Simulation summary

1. TiSnPtSe6 (space group P312): optB88-vdW lowest ω_opt(Γ) (< 0 if imaginary) -89.07 cm^-1
2. orthorhombic Cs2K3NaH4Br2 (space group Amm2, no. 38): r2SCAN calculated bandgap energy 2.87 eV
3. NbWSiP (space group Imm2): PBEsol (remark: doubtful) EPC constant λ 0.078, mean free path of electrons at 300 K 30.29 nm
4. TiPt3S8 (space group P-3m1): r²SCAN+D3(BJ) (remark: without LO-TO splitting) ω_max(Γ) 366 cm^-1